Task: estimate the r2SCAN+rVV10//rev-vdW-DF2 result for cyclic C(CH2CH3)CH2CH2CH2CH2CH adsorbed on the Mo(110) surface (remark: the same calculation in rev-vdW-DF2 missed its lab check on binding energies).
Answer: harmonic free energy of adsorption at 10 Pa and 200 °C -0.54 eV, harmonic free energy of adsorption at 10 Pa and 300 °C -0.25 eV and harmonic free energy of adsorption at 10 Pa and 400 °C 0.04 eV